Simulation summary

tetragonal Y4SiGeS2 (space group I-4m2, no. 119) by optB88-vdW → theoretical band-gap energy 0.0 eV
ZrFe (space group Pm-3m), neutral Fe vacancy, 32-atom cell by r2SCAN → average DOS within approximately ±0.4 eV of the Fermi level 0.895 states/eV per atom, spin polarization P close to the Fermi level -32.86 %, max. atomic spin moment m_s 1.765 μ_B
CeOBiS2 (space group P4/nmm), (100) surface, 8.1 Å film by vdW-DF2 → E_vac − E_F 4.2 eV
monoclinic Hf6C3O2 (space group C2/m, no. 12) by PBEsol (remark: doubtful: two programs disagree under PBEsol) → formation energy from the elements -1.6 eV/atom
tetragonal Ca2InGaN2 (space group P4mm, no. 99) by vdW-DF-C09 → average DOS within approximately ±0.4 eV of the Fermi level 0.104 states/eV per atom
cubic PtCu (space group Pm-3m, no. 221) by HSE12s (remark: doubtful: the average over energy may be far from the value at the Fermi level itself, and can even change the other way) → average DOS within approximately ±0.4 eV of the Fermi level 0.529 states/eV per atom
monoclinic CuIn2Se3Cl(010) slab (space group Cm, no. 8), 6.1 Å film by LDA → VBM depth below vacuum 5.6 eV
monoclinic Pb4CdSe3Te2 (space group C2/m, no. 12) by HSE06 → unit-cell parameter a 7.607 Å, lattice constant b 4.391 Å, unit-cell edge length c 18.11 Å, mass per unit volume 7.949 g/cm3, mean NN distance 3.064 Å, average nearest-neighbor distance around Se (CN = 6) 3.037 Å
Ag2In3Sn2 (space group C2/m), (110) surface, 8.4 Å film by HSEsol+SOC → E_vac − E_F 4.1 eV
NbMn2 (space group P63/mmc), (10-10) surface, 12.4 Å film by HSE06 → theoretical band-gap energy 0.0 eV
monoclinic CaNi4Ga8 (space group C2/m, no. 12), Ga-site Ge (site 3 of 4), 1 in 16 by r2SCAN → substitution energy 0.6 eV
B2 CoSi, Co-site Cu, 1 in 16 by r2SCAN+rVV10 → average DOS within approximately ±0.4 eV of the Fermi level 0.466 states/eV per atom, spin polarization P close to the Fermi level -58.25 %, total magnetic moment per cell 12.85 μ_B, max. atomic spin moment m_s 0.984 μ_B
trigonal Pt4Cu2Al9 (space group P3m1, no. 156), Al-site Hg (site 6 of 9), 1 in 27 by HSE06 → substitution energy 1.0 eV
D1a MoNi4(100) slab, 11.3 Å film by SevenNet-l3i5 (machine-learned potential) → specific surface energy 2.6 J m-2
trigonal CsKSeF6 (space group P312, no. 149), neutral H interstitial, 27-atom cell, from the pure elements by LDA (remark: doubtful: it includes the strain energy of another functional's geometry) → E_form 2.3 eV
rhombohedral TaNb2Ag6 (space group R-3m, no. 166) by SOGGA → V/N 16 Å³ per atom